First-principles data

We ran r2SCAN+rVV10 with HSE06 band edges on Li incorporated on the Mg sublattice (LiMg) in MgCd₃Se₄ (P-43m, #215) (remark: further charges may be stable) and found that its FWHM at 300 K of the luminescence from electron capture by a centre of charge 0 is 0.41 eV.